{"formula": "A15 Nb3Ge", "sg": "Pm-3n", "case": "-1.5% biaxial strain in the (111) plane", "xc": "PBEsol+DMFT", "largest paramagnetic-state d-shell local moment at long times [Bohr magnetons]": 0.140, "largest unscreened (instantaneous) d-shell local moment [Bohr magnetons]": 1.726, "quasiparticle mass renormalisation": 1.117}
{"formula": "ScWCr", "sg": "Imma", "xc": "PBEsol+DMFT", "largest paramagnetic-state d-shell local moment at long times [Bohr magnetons]": 0.450, "largest unscreened (instantaneous) d-shell local moment [Bohr magnetons]": 2.088, "quasiparticle mass renormalisation": 1.196}